Computed values

When wurtzite GaN with Mg on 4.17% of the cation sites and Nb on 2.08% of the cation sites (stress-free, one quasi-random Ga45Mg2NbN48 cell, single domain) is calculated with HSE06 hybrid DFT (remark: not checked against measurements), the elastic stiffness coefficient c11 (Voigt notation) is 351 GPa, the elastic stiffness coefficient c12 (Voigt notation) is 132 GPa, the elastic stiffness coefficient c13 (Voigt notation) is 98 GPa, the elastic stiffness coefficient c33 (Voigt notation) is 375 GPa and the elastic stiffness coefficient c44 (Voigt notation) is 96 GPa.
When polar orthorhombic (Pca21) ZrO2 with N on 3.12% of the anion sites and compensating vacancies on 1.56% of the O sites ((001) film at 0% biaxial strain, Zr32O61N2 cell, single domain, axis 1 the long one and 3 along the polarization as counted from fluorite) is calculated with r2SCAN meta-GGA (remark: not checked against measurements), the elastic stiffness coefficient c11 (Voigt notation) is 357 GPa, the elastic stiffness coefficient c22 (Voigt notation) is 385 GPa, the elastic stiffness coefficient c33 (Voigt notation) is 390 GPa, the elastic stiffness coefficient c23 (Voigt notation) is 131 GPa, the elastic stiffness coefficient c13 (Voigt notation) is 107 GPa and the elastic stiffness coefficient c12 (Voigt notation) is 139 GPa.
We ran r2SCAN meta-GGA on ZrO2:Sc (Pca2₁, 6.25% cation-site substitution, 1.56% of O sites vacant for charge balance) (stress-free, one quasi-random Zr30Sc2O63 cell, single domain, axis 1 the long one and 3 along the polarization as counted from fluorite) (remark: not checked against measurements) and found that its elastic stiffness coefficient c11 (Voigt notation) is 343 GPa, its elastic stiffness coefficient c22 (Voigt notation) is 378 GPa, its elastic stiffness coefficient c33 (Voigt notation) is 381 GPa, its elastic stiffness coefficient c23 (Voigt notation) is 126 GPa, its elastic stiffness coefficient c13 (Voigt notation) is 103 GPa and its elastic stiffness coefficient c12 (Voigt notation) is 134 GPa.
When wz-GaN with a cation-site Sc concentration of 25% ((0001) film at +2% biaxial strain, one quasi-random Ga36Sc12N48 cell, single domain) is calculated with DFT (PBEsol) (remark: not checked against measurements), the elastic stiffness coefficient c11 (Voigt notation) is 265 GPa, the elastic stiffness coefficient c12 (Voigt notation) is 117 GPa, the elastic stiffness coefficient c13 (Voigt notation) is 107 GPa, the elastic stiffness coefficient c33 (Voigt notation) is 215 GPa and the elastic stiffness coefficient c44 (Voigt notation) is 83 GPa.
We ran HSE06 hybrid DFT on wz-Zn0.67Mg0.33O with a cation-site Ca concentration of 8.33% (stress-free, one quasi-random Zn28Mg16Ca4O48 cell, single domain) (remark: not checked against measurements) and found that its elastic stiffness coefficient c11 (Voigt notation) is 195 GPa, its elastic stiffness coefficient c12 (Voigt notation) is 110 GPa, its elastic stiffness coefficient c13 (Voigt notation) is 98 GPa, its elastic stiffness coefficient c33 (Voigt notation) is 168 GPa and its elastic stiffness coefficient c44 (Voigt notation) is 46 GPa.
We ran r2SCAN+rVV10 on orthorhombic Pca2_1 HfO2 with Gd and Si on 12.5% and 6.25% of the cation sites and compensating V_O on 3.12% of the O sites (stress-free, one quasi-random Hf26Gd4Si2O62 cell, single domain, axis 1 the long one and 3 along the polarization as counted from fluorite) (remark: not checked against measurements; the polar phase is strongly distorted) and found that its elastic stiffness coefficient c11 (Voigt notation) is 162 GPa, its elastic stiffness coefficient c22 (Voigt notation) is 308 GPa, its elastic stiffness coefficient c33 (Voigt notation) is 265 GPa, its elastic stiffness coefficient c23 (Voigt notation) is 55 GPa, its elastic stiffness coefficient c13 (Voigt notation) is 7 GPa and its elastic stiffness coefficient c12 (Voigt notation) is 33 GPa.
When Be-Zr co-doped wurtzite AlN with 8.33% Be and 8.33% Zr on the cation sites (stress-free, one quasi-random Al40Be4Zr4N48 cell, single domain) is calculated with r2SCAN+rVV10 (remark: not checked against measurements), the elastic stiffness coefficient c11 (Voigt notation) is 364 GPa, the elastic stiffness coefficient c12 (Voigt notation) is 141 GPa, the elastic stiffness coefficient c13 (Voigt notation) is 119 GPa, the elastic stiffness coefficient c33 (Voigt notation) is 310 GPa and the elastic stiffness coefficient c44 (Voigt notation) is 109 GPa.
We ran r2SCAN+rVV10 on wz-ZnO with a cation-site Sr concentration of 4.17% (stress-free, one quasi-random Zn46Sr2O48 cell, single domain) (remark: not checked against measurements) and found that its elastic stiffness coefficient c11 (Voigt notation) is 200 GPa, its elastic stiffness coefficient c12 (Voigt notation) is 128 GPa, its elastic stiffness coefficient c13 (Voigt notation) is 115 GPa, its elastic stiffness coefficient c33 (Voigt notation) is 206 GPa and its elastic stiffness coefficient c44 (Voigt notation) is 34 GPa.
When polar orthorhombic (Pca21) ZrO2 with Ti on 6.25% of the cation sites ((001) film at +1% biaxial strain, one quasi-random Zr30Ti2O64 cell, single domain, axis 1 the long one and 3 along the polarization as counted from fluorite) is calculated with DFT (PBEsol) (remark: not checked against measurements), the elastic stiffness coefficient c11 (Voigt notation) is 258 GPa, the elastic stiffness coefficient c22 (Voigt notation) is 345 GPa, the elastic stiffness coefficient c33 (Voigt notation) is 340 GPa, the elastic stiffness coefficient c23 (Voigt notation) is 104 GPa, the elastic stiffness coefficient c13 (Voigt notation) is 69 GPa and the elastic stiffness coefficient c12 (Voigt notation) is 82 GPa.
When HfO2:Y (Pca2₁, 6.25% cation-site substitution, 1.56% of O sites vacant for charge balance) ((001) film at -2% biaxial strain, one quasi-random Hf30Y2O63 cell, single domain, axis 1 the long one and 3 along the polarization as counted from fluorite) is calculated with r2SCAN+rVV10 (remark: not checked against measurements), the elastic stiffness coefficient c11 (Voigt notation) is 453 GPa, the elastic stiffness coefficient c22 (Voigt notation) is 406 GPa, the elastic stiffness coefficient c33 (Voigt notation) is 427 GPa, the elastic stiffness coefficient c23 (Voigt notation) is 150 GPa, the elastic stiffness coefficient c13 (Voigt notation) is 145 GPa and the elastic stiffness coefficient c12 (Voigt notation) is 201 GPa.
When polar orthorhombic (Pca21) Hf0.5Zr0.5O2 with V on 12.5% of the cation sites and compensating vacancies on 3.12% of the cation sites (stress-free, one quasi-random Zr14Hf13V4O64 cell, single domain, axis 1 the long one and 3 along the polarization as counted from fluorite) is calculated with DFT-LDA (remark: not checked against measurements), the elastic stiffness coefficient c11 (Voigt notation) is 270 GPa, the elastic stiffness coefficient c22 (Voigt notation) is 304 GPa, the elastic stiffness coefficient c33 (Voigt notation) is 322 GPa, the elastic stiffness coefficient c23 (Voigt notation) is 104 GPa, the elastic stiffness coefficient c13 (Voigt notation) is 84 GPa and the elastic stiffness coefficient c12 (Voigt notation) is 100 GPa.
When polar orthorhombic (Pca21) ZrO2 with Y on 9.38% of the cation sites and V on 9.38% of the cation sites (stress-free, one quasi-random Zr26Y3V3O64 cell, single domain, axis 1 the long one and 3 along the polarization as counted from fluorite) is calculated with HSE06 hybrid DFT (remark: not checked against measurements; the polar phase is strongly distorted), the elastic stiffness coefficient c11 (Voigt notation) is 213 GPa, the elastic stiffness coefficient c22 (Voigt notation) is 335 GPa, the elastic stiffness coefficient c33 (Voigt notation) is 352 GPa, the elastic stiffness coefficient c23 (Voigt notation) is 126 GPa, the elastic stiffness coefficient c13 (Voigt notation) is 63 GPa and the elastic stiffness coefficient c12 (Voigt notation) is 83 GPa.
We ran r2SCAN meta-GGA on wz-Al0.75Sc0.25N with a cation-site Ga concentration of 16.7% ((0001) film at -3% biaxial strain, one quasi-random Al28Sc12Ga8N48 cell, single domain) (remark: not checked against measurements) and found that its elastic stiffness coefficient c11 (Voigt notation) is 358 GPa, its elastic stiffness coefficient c12 (Voigt notation) is 172 GPa, its elastic stiffness coefficient c13 (Voigt notation) is 132 GPa, its elastic stiffness coefficient c33 (Voigt notation) is 338 GPa and its elastic stiffness coefficient c44 (Voigt notation) is 81 GPa.
When HfO2:La (Pca2₁, 6.25% cation-site substitution, 1.56% of O sites vacant for charge balance) (stress-free, one quasi-random Hf30La2O63 cell, single domain, axis 1 the long one and 3 along the polarization as counted from fluorite) is calculated with DFT (PBEsol) (remark: not checked against measurements), the elastic stiffness coefficient c11 (Voigt notation) is 352 GPa, the elastic stiffness coefficient c22 (Voigt notation) is 362 GPa, the elastic stiffness coefficient c33 (Voigt notation) is 363 GPa, the elastic stiffness coefficient c23 (Voigt notation) is 124 GPa, the elastic stiffness coefficient c13 (Voigt notation) is 112 GPa and the elastic stiffness coefficient c12 (Voigt notation) is 139 GPa.
We ran HSE06 hybrid DFT on polar orthorhombic (Pca21) Hf0.5Zr0.5O2 with Y on 12.5% of the cation sites and W on 6.25% of the cation sites (stress-free, one quasi-random Hf13Zr13Y4W2O64 cell, single domain, axis 1 the long one and 3 along the polarization as counted from fluorite) (remark: not checked against measurements) and found that its elastic stiffness coefficient c11 (Voigt notation) is 282 GPa, its elastic stiffness coefficient c22 (Voigt notation) is 366 GPa, its elastic stiffness coefficient c33 (Voigt notation) is 367 GPa, its elastic stiffness coefficient c23 (Voigt notation) is 119 GPa, its elastic stiffness coefficient c13 (Voigt notation) is 78 GPa and its elastic stiffness coefficient c12 (Voigt notation) is 108 GPa.
We ran DFT-LDA on Si-doped o-ZrO2 (Pca2₁) at 12.5% of the cation sites, with the dopants layered in successive adjacent cation planes perpendicular to a (stress-free, Zr28Si4O64 cell, single domain, axis 1 the long one and 3 along the polarization as counted from fluorite) (remark: not checked against measurements) and found that its elastic stiffness coefficient c11 (Voigt notation) is 346 GPa, its elastic stiffness coefficient c22 (Voigt notation) is 374 GPa, its elastic stiffness coefficient c33 (Voigt notation) is 377 GPa, its elastic stiffness coefficient c23 (Voigt notation) is 142 GPa, its elastic stiffness coefficient c13 (Voigt notation) is 144 GPa and its elastic stiffness coefficient c12 (Voigt notation) is 162 GPa.
When polar orthorhombic Hf0.5Zr0.5O2 (space group 29) with a cation-site Ge fraction of 6.25% ((001) film at +1% biaxial strain, one quasi-random Hf15Zr15Ge2O64 cell, single domain, axis 1 the long one and 3 along the polarization as counted from fluorite) is calculated with DFT-LDA (remark: not checked against measurements), the elastic stiffness coefficient c11 (Voigt notation) is 308 GPa, the elastic stiffness coefficient c22 (Voigt notation) is 379 GPa, the elastic stiffness coefficient c33 (Voigt notation) is 373 GPa, the elastic stiffness coefficient c23 (Voigt notation) is 132 GPa, the elastic stiffness coefficient c13 (Voigt notation) is 103 GPa and the elastic stiffness coefficient c12 (Voigt notation) is 113 GPa.
We ran DFT (PBEsol) on wurtzite Al0.67Sc0.33N with oxygen substituted on 6.25% of anion sites and a compensating cation-vacancy concentration of 2.08% of cation sites (stress-free, one quasi-random Al31Sc16N45O3 cell, single domain) (remark: not checked against measurements) and found that its elastic stiffness coefficient c11 (Voigt notation) is 282 GPa, its elastic stiffness coefficient c12 (Voigt notation) is 144 GPa, its elastic stiffness coefficient c13 (Voigt notation) is 123 GPa, its elastic stiffness coefficient c33 (Voigt notation) is 181 GPa and its elastic stiffness coefficient c44 (Voigt notation) is 93 GPa.
When Sc-doped wurtzite AlN with Sc on 25% of cation sites, filling adjacent (0001) planes one after another (stress-free, Al36Sc12N48 cell, single domain) is calculated with HSE06 hybrid DFT, the elastic stiffness coefficient c11 (Voigt notation) is 337 GPa, the elastic stiffness coefficient c12 (Voigt notation) is 123 GPa, the elastic stiffness coefficient c13 (Voigt notation) is 120 GPa, the elastic stiffness coefficient c33 (Voigt notation) is 309 GPa and the elastic stiffness coefficient c44 (Voigt notation) is 70 GPa.
When wz-Al0.67Sc0.33N with a cation-site Ga concentration of 33.3% (stress-free, one quasi-random Sc16Al16Ga16N48 cell, single domain) is calculated with HSE06 hybrid DFT (remark: not checked against measurements), the elastic stiffness coefficient c11 (Voigt notation) is 303 GPa, the elastic stiffness coefficient c12 (Voigt notation) is 144 GPa, the elastic stiffness coefficient c13 (Voigt notation) is 128 GPa, the elastic stiffness coefficient c33 (Voigt notation) is 228 GPa and the elastic stiffness coefficient c44 (Voigt notation) is 91 GPa.
When Al0.75Sc0.25N (wurtzite), Ge content 12.5% of cation sites, compensating cation vacancies 4.17% of cation sites (stress-free, one quasi-random Al28Sc12Ge6N48 cell, single domain) is calculated with HSE06 hybrid DFT (remark: not checked against measurements), the elastic stiffness coefficient c11 (Voigt notation) is 307 GPa, the elastic stiffness coefficient c12 (Voigt notation) is 134 GPa, the elastic stiffness coefficient c13 (Voigt notation) is 108 GPa, the elastic stiffness coefficient c33 (Voigt notation) is 239 GPa and the elastic stiffness coefficient c44 (Voigt notation) is 97 GPa.
When polar orthorhombic Hf0.5Zr0.5O2 (space group 29) with a cation-site Ce fraction of 6.25% ((111) film at -2% biaxial strain, one quasi-random Hf15Zr15Ce2O64 cell, single domain, axis 1 the long one and 3 along the polarization as counted from fluorite) is calculated with DFT-LDA (remark: not checked against measurements), the elastic stiffness coefficient c11 (Voigt notation) is 438 GPa, the elastic stiffness coefficient c22 (Voigt notation) is 414 GPa, the elastic stiffness coefficient c33 (Voigt notation) is 385 GPa, the elastic stiffness coefficient c23 (Voigt notation) is 149 GPa, the elastic stiffness coefficient c13 (Voigt notation) is 155 GPa and the elastic stiffness coefficient c12 (Voigt notation) is 194 GPa.
We ran HSE06 hybrid DFT on wz-AlN with a cation-site Cr concentration of 41.7% (stress-free, one quasi-random Al28Cr20N48 cell, single domain) (remark: not checked against measurements; an electronic state is unsure) and found that its elastic stiffness coefficient c11 (Voigt notation) is 327 GPa, its elastic stiffness coefficient c12 (Voigt notation) is 192 GPa, its elastic stiffness coefficient c13 (Voigt notation) is 153 GPa, its elastic stiffness coefficient c33 (Voigt notation) is 117 GPa and its elastic stiffness coefficient c44 (Voigt notation) is 127 GPa.
We ran r2SCAN meta-GGA on Mg-Sn co-doped wurtzite AlN with 4.17% Mg and 4.17% Sn on the cation sites (stress-free, one quasi-random Al44Mg2Sn2N48 cell, single domain) (remark: not checked against measurements) and found that its elastic stiffness coefficient c11 (Voigt notation) is 387 GPa, its elastic stiffness coefficient c12 (Voigt notation) is 134 GPa, its elastic stiffness coefficient c13 (Voigt notation) is 104 GPa, its elastic stiffness coefficient c33 (Voigt notation) is 364 GPa and its elastic stiffness coefficient c44 (Voigt notation) is 116 GPa.
We ran HSE06 hybrid DFT on polar orthorhombic (Pca21) ZrO2 with Ca on 6.25% of the cation sites and W on 6.25% of the cation sites (stress-free, one quasi-random Zr28Ca2W2O64 cell, single domain, axis 1 the long one and 3 along the polarization as counted from fluorite) (remark: not checked against measurements) and found that its elastic stiffness coefficient c11 (Voigt notation) is 277 GPa, its elastic stiffness coefficient c22 (Voigt notation) is 365 GPa, its elastic stiffness coefficient c33 (Voigt notation) is 365 GPa, its elastic stiffness coefficient c23 (Voigt notation) is 116 GPa, its elastic stiffness coefficient c13 (Voigt notation) is 75 GPa and its elastic stiffness coefficient c12 (Voigt notation) is 100 GPa.
When Al0.75Sc0.25N (wurtzite), Si content 6.25% of cation sites, compensating cation vacancies 2.08% of cation sites ((0001) film at -1% biaxial strain, one quasi-random Al32Sc12Si3N48 cell, single domain) is calculated with r2SCAN+rVV10 (remark: not checked against measurements), the elastic stiffness coefficient c11 (Voigt notation) is 335 GPa, the elastic stiffness coefficient c12 (Voigt notation) is 155 GPa, the elastic stiffness coefficient c13 (Voigt notation) is 121 GPa, the elastic stiffness coefficient c33 (Voigt notation) is 265 GPa and the elastic stiffness coefficient c44 (Voigt notation) is 94 GPa.
When Sr-Hf co-doped wurtzite AlN with 4.17% Sr and 4.17% Hf on the cation sites (stress-free, one quasi-random Al44Sr2Hf2N48 cell, single domain) is calculated with r2SCAN meta-GGA (remark: not checked against measurements), the elastic stiffness coefficient c11 (Voigt notation) is 356 GPa, the elastic stiffness coefficient c12 (Voigt notation) is 136 GPa, the elastic stiffness coefficient c13 (Voigt notation) is 111 GPa, the elastic stiffness coefficient c33 (Voigt notation) is 328 GPa and the elastic stiffness coefficient c44 (Voigt notation) is 108 GPa.
We ran DFT (PBEsol) on wurtzite GaN with Mg on 12.5% of the cation sites and Hf on 12.5% of the cation sites (stress-free, one quasi-random Ga36Mg6Hf6N48 cell, single domain) (remark: not checked against measurements) and found that its elastic stiffness coefficient c11 (Voigt notation) is 287 GPa, its elastic stiffness coefficient c12 (Voigt notation) is 128 GPa, its elastic stiffness coefficient c13 (Voigt notation) is 107 GPa, its elastic stiffness coefficient c33 (Voigt notation) is 260 GPa and its elastic stiffness coefficient c44 (Voigt notation) is 77 GPa.
We ran DFT (PBEsol) on wz-AlN with a cation-site Gd concentration of 16.7% ((0001) film at -3% biaxial strain, one quasi-random Al40Gd8N48 cell, single domain) (remark: not checked against measurements) and found that its elastic stiffness coefficient c11 (Voigt notation) is 322 GPa, its elastic stiffness coefficient c12 (Voigt notation) is 162 GPa, its elastic stiffness coefficient c13 (Voigt notation) is 122 GPa, its elastic stiffness coefficient c33 (Voigt notation) is 333 GPa and its elastic stiffness coefficient c44 (Voigt notation) is 69 GPa.
We ran HSE06 hybrid DFT on Hf0.5Zr0.5O2:Cd (Pca2₁, 6.25% cation-site substitution, 3.12% of O sites vacant for charge balance) (stress-free, one quasi-random Hf15Zr15Cd2O62 cell, single domain, axis 1 the long one and 3 along the polarization as counted from fluorite) (remark: not checked against measurements) and found that its elastic stiffness coefficient c11 (Voigt notation) is 339 GPa, its elastic stiffness coefficient c22 (Voigt notation) is 375 GPa, its elastic stiffness coefficient c33 (Voigt notation) is 382 GPa, its elastic stiffness coefficient c23 (Voigt notation) is 129 GPa, its elastic stiffness coefficient c13 (Voigt notation) is 109 GPa and its elastic stiffness coefficient c12 (Voigt notation) is 134 GPa.
When wurtzite Al0.67Sc0.33N with Be on 18.8% of the cation sites and compensating vacancies on 6.25% of the N sites (stress-free, one quasi-random Al23Sc16Be9N45 cell, single domain) is calculated with DFT-LDA (remark: not checked against measurements), the elastic stiffness coefficient c11 (Voigt notation) is 248 GPa, the elastic stiffness coefficient c12 (Voigt notation) is 144 GPa, the elastic stiffness coefficient c13 (Voigt notation) is 120 GPa, the elastic stiffness coefficient c33 (Voigt notation) is 154 GPa and the elastic stiffness coefficient c44 (Voigt notation) is 99 GPa.
When wz-ZnO with a cation-site Be concentration of 25% ((0001) film at -3% biaxial strain, one quasi-random Zn36Be12O48 cell, single domain) is calculated with r2SCAN+rVV10 (remark: not checked against measurements), the elastic stiffness coefficient c11 (Voigt notation) is 258 GPa, the elastic stiffness coefficient c12 (Voigt notation) is 148 GPa, the elastic stiffness coefficient c13 (Voigt notation) is 120 GPa, the elastic stiffness coefficient c33 (Voigt notation) is 284 GPa and the elastic stiffness coefficient c44 (Voigt notation) is 42 GPa.